{"formula": "uncoated rutile-phase SnO2(110)", "case": "ordered monolayer of the thiol C12H23F3S (R-SH → RS* + H*, R = 12,12,12-trifluorododecyl, H* on a surface anion), grafting density 4.66 molecules/nm², 2 per simulation cell", "xc": "rev-vdW-DF2", "remark": "sensitive to the slab's thickness", "tail gauche bond count [per cell]": 0, "average number of bonds between adsorbate and surface, N_b [per molecule]": 1, "mean bonding distance between sulfur in the molecule and tin in the surface [Å]": 2.54}
{"formula": "(Ba, W) co-doped monoclinic HfO2 (P21/c) with 3.12% Ba and 3.12% W on the cation sites", "case": "relaxed lattice parameters and positions (zero stress), one Hf30BaWO64 SQS, no configurational averaging", "xc": "r2SCAN", "orientationally averaged static dielectric constant, clamped cell": 19.3, "lowest principal low-frequency permittivity at constant strain, electronic plus ionic": 15.7, "median principal value of the static relative permittivity tensor, constant strain": 20.3, "greatest principal value of the static relative permittivity tensor at zero strain change": 22.1}
{"formula": "magnesium-doped tetragonal Hf0.25Zr0.75O2 (space group P42/nmc) with Mg on 3.12% of its cation sites and compensating vacancies on 1.56% of its O sites", "case": "relaxed lattice parameters and positions (zero stress), one Zr24Hf7MgO63 SQS, no configurational averaging", "xc": "r²SCAN+rVV10", "remark": "this method missed its lab check", "orientationally averaged static dielectric constant, clamped cell": 51.9, "lowest principal low-frequency permittivity at constant strain, electronic plus ionic": 18.9, "median principal value of the static relative permittivity tensor, constant strain": 66.0, "greatest principal value of the static relative permittivity tensor at zero strain change": 70.7}
{"formula": "atomic S on the Pd(111) surface", "case": "1.7 S atoms/nm², most stable site", "xc": "RPBE on rescaled rev-vdW-DF2 geometries", "remark": "the same calculation in rev-vdW-DF2 missed its lab check on pure metals", "E_ads(S) vs. H2S(g) − H2(g) (exothermic if < 0) [eV]": -1.36}